Simulation summary

Ca8BiAsTe4Br2 in C222 by HSE → formation energy from the elements -1.7 eV per atom
Pd₃InSn₂ in No. 191, P6/mmm ordered phase, 30% dissimilar pairs by r²SCAN → formation energy from the elements -0.5 eV per atom
C₆H₈Tl₂O₄ in No. 2 by HSE06+D3(BJ) → calculated minimum direct band gap 4.559 eV, directional harmonic mean hole mass ⟨1/m_h*⟩⁻¹ 1.868 m_0
CrAs₂ in No. 58 by OFR2 (remark: not the ground state) → calculated VBM–CBM gap 0.0 eV